We ran AM05 on cubic Au$_{4}$Pb$_{4}$Bi$_{3}$Sb (space group P-43m) and found that its ΔH$_{mix}$ relative to AuPbSb (F-43m) and AuPbBi (F-43m) is -0.216 meV/atom.